DFT results

Nb6C5 (11-1) (C2/m)/BaPdS2 (110) (Cmcm) / r2SCAN+rVV10 with HSE06 band edges (remark: this method failed a lab check: a barrier's change between two metals on one substrate) / electron barrier 0.000335 eV / hole barrier 1.20 eV
monoclinic tungsten trioxide-structured WO3 (−101)–Pt (111) interface / r2SCAN+rVV10 with HSE06 band edges / electron barrier 0.105 eV
HfB12 (110) (Fm-3m)/TeO3 (01-12) (R-3c) / r2SCAN+rVV10 with HSE06 band edges (remark: this method failed a lab check: a barrier's change between two metals on one substrate) / electron barrier -0.159 eV / hole barrier 3.31 eV
V3B2 (100) (P4/mbm)/NdOBr (001) (P4/nmm) / r2SCAN+rVV10 with HSE06 band edges (remark: this method failed a lab check: a barrier's change between two metals on one substrate; 4f levels left out) / electron barrier 1.06 eV / hole barrier 4.44 eV
Sr (0001) (P6_3/mmc)/Nb2O5 (100) (C2/c) / r2SCAN+rVV10 with HSE06 band edges (remark: this method failed a lab check: a barrier's change between two metals on one substrate) / electron barrier 0.233 eV / hole barrier 3.87 eV
AuAl2 on AlSb(001) / r2SCAN with HSE06 band edges (remark: this method failed a lab check: a barrier's change between two contacts on one III–V crystal; this method failed a lab check: a barrier's change between two nitrides or other such compounds on Si or Ge) / electron barrier 0.932 eV / hole barrier 0.639 eV
monolayer HfS2 on Sn(100) / r2SCAN+rVV10 with HSE06 band edges (remark: this method failed a lab check: a barrier's change between two contacts, against spectra) / electron barrier 0.281 eV / hole barrier 1.77 eV
Au (111) (Fm-3m)/ZnSiO3 (100) (C2/c) / r2SCAN+rVV10 with HSE06 band edges (remark: this method failed a lab check: a barrier's change between two metals on one substrate) / electron barrier 3.00 eV / hole barrier 2.55 eV
Co2Si (001) (Pnma)/AgTaF6 (110) (P4_2/mcm) / r2SCAN+rVV10 with HSE06 band edges (remark: this method failed a lab check: a barrier's change between two metals on one substrate) / electron barrier 3.51 eV / hole barrier 1.69 eV
Pb/GaAs (110) / r2SCAN with HSE06 band edges (remark: this method failed a lab check: a barrier's change between two contacts on one III–V crystal; this method failed a lab check: a barrier's change between two nitrides or other such compounds on Si or Ge) / electron barrier 0.823 eV / hole barrier 0.402 eV [observed: Pb on GaAs: Schottky barrier for electrons = 0.91 eV (300 K, n-type; average where reported values spread), Schottky barrier for holes = 0.52 eV (single crystal, (100) face, p-type, I-V)]
PrCd (110) (Pm-3m)/Cu2GeSe3 (010) (Cc) / r2SCAN+rVV10 with HSE06 band edges (remark: this method failed a lab check: a barrier's change between two metals on one substrate; 4f levels left out) / electron barrier -0.111 eV / hole barrier 0.594 eV
Pd (111) (Fm-3m)/Al5C3N (0001) (P6_3/mmc), fit 2 / r2SCAN+rVV10 with HSE06 band edges (remark: this method failed a lab check: a barrier's change between two metals on one substrate) / electron barrier 1.11 eV / hole barrier 1.19 eV
Pd (100) (Fm-3m)/Ca2PI (10-14) (R-3m) / r2SCAN+rVV10 with HSE06 band edges (remark: this method failed a lab check: a barrier's change between two metals on one substrate) / electron barrier 0.819 eV / hole barrier 1.51 eV
NdPt2 (100) (Fd-3m)/TiO2 (112) (I4_1/amd) / r2SCAN+rVV10 with HSE06 band edges (remark: this method failed a lab check: a barrier's change between two metals on one substrate; 4f levels left out) / electron barrier 0.113 eV / hole barrier 3.48 eV
TaMoN (001) (P4/nmm)/TiP2S6 (110) (Fdd2) / r2SCAN+rVV10 with HSE06 band edges (remark: this method failed a lab check: a barrier's change between two metals on one substrate) / electron barrier 0.395 eV / hole barrier 1.93 eV
NiAl (110) (Pm-3m)/Ba2ZnN2 (001) (I4/mmm) / r2SCAN+rVV10 with HSE06 band edges (remark: this method failed a lab check: a barrier's change between two metals on one substrate) / electron barrier 0.978 eV / hole barrier 0.206 eV
Nb3Au (100) (Pm-3n)/Na2S5 (001) (Pnma) / r2SCAN+rVV10 with HSE06 band edges (remark: this method failed a lab check: a barrier's change between two metals on one substrate) / electron barrier 1.94 eV / hole barrier 0.843 eV
ZrB12 (110) (Fm-3m)/ScPtSb (110) (F-43m) / r2SCAN+rVV10 with HSE06 band edges (remark: this method failed a lab check: a barrier's change between two metals on one substrate) / electron barrier 0.903 eV / hole barrier -0.126 eV
Ru on InGaAs2(001) / r2SCAN with HSE06 band edges (remark: this method failed a lab check: a barrier's change between two contacts on one III–V crystal; this method failed a lab check: a barrier's change between two nitrides or other such compounds on Si or Ge) / electron barrier -0.0763 eV / hole barrier 0.595 eV
Cu (100) (Fm-3m)/InNbO4 (010) (P2/c) / r2SCAN+rVV10 with HSE06 band edges (remark: this method failed a lab check: a barrier's change between two metals on one substrate) / electron barrier 1.42 eV / hole barrier 3.45 eV
single-layer PtTe2 contacted by NbN (100) / r2SCAN+rVV10 with HSE06 band edges (remark: this method failed a lab check: a barrier's change between two contacts, against spectra) / electron barrier 0.569 eV / hole barrier 0.0821 eV
Im-3m W(100) on Cm B4C(010) / r2SCAN+rVV10 with HSE06 band edges (remark: this method failed a lab check: a barrier's change between two metals on one substrate) / electron barrier 2.37 eV / hole barrier 1.41 eV
Pt (111) (Fm-3m)/SnNb2O6 (100) (C2/c) / r2SCAN+rVV10 with HSE06 band edges (remark: this method failed a lab check: a barrier's change between two metals on one substrate) / electron barrier 1.38 eV / hole barrier 1.10 eV
TiSi/ZnS (001) / r2SCAN with HSE06 band edges (remark: this method failed a lab check: a barrier's change between two contacts on one III–V crystal; this method failed a lab check: a barrier's change between two nitrides or other such compounds on Si or Ge) / electron barrier 1.09 eV / hole barrier 2.27 eV
P6/mmm YGa2(0001) on R-3m CdCN2(01-12) / r2SCAN+rVV10 with HSE06 band edges (remark: this method failed a lab check: a barrier's change between two metals on one substrate) / electron barrier 1.22 eV / hole barrier 2.37 eV
Ni(001) on Al2O3(0001) (corundum structure) / r2SCAN+rVV10 with HSE06 band edges / electron barrier 4.67 eV [observed: Ni on Al2O3 (amorphous): Schottky barrier for electrons = 3.5 eV (ALD film on (100) Si, not crystallized, internal photoemission)]
Nb3Ge on Ge(110) / r2SCAN with HSE06 band edges / electron barrier 0.527 eV / hole barrier 0.126 eV
I4/mmm La2BiO2(103) on P-4m2 HgCdTe2(100) [zincblende (110)] / r2SCAN+rVV10 with HSE06 band edges (remark: this method failed a lab check: a barrier's change between two metals on one substrate) / electron barrier 0.231 eV / hole barrier 0.201 eV
Tl/InP (110) / r2SCAN with HSE06 band edges (remark: this method failed a lab check: a barrier's change between two contacts on one III–V crystal; this method failed a lab check: a barrier's change between two nitrides or other such compounds on Si or Ge) / electron barrier 0.373 eV / hole barrier 0.964 eV
ZrAl3 (001) (I4/mmm)/Ag2SiS3 (001) (P2_1/c) / r2SCAN+rVV10 with HSE06 band edges (remark: this method failed a lab check: a barrier's change between two metals on one substrate) / electron barrier 0.465 eV / hole barrier 2.04 eV
Pt2Si/AlSb (110) / r2SCAN with HSE06 band edges (remark: this method failed a lab check: a barrier's change between two contacts on one III–V crystal; this method failed a lab check: a barrier's change between two nitrides or other such compounds on Si or Ge) / electron barrier 1.01 eV / hole barrier 0.561 eV
TiN/ZnTe (001) / r2SCAN with HSE06 band edges (remark: this method failed a lab check: a barrier's change between two contacts on one III–V crystal; this method failed a lab check: a barrier's change between two nitrides or other such compounds on Si or Ge) / electron barrier 1.40 eV / hole barrier 0.559 eV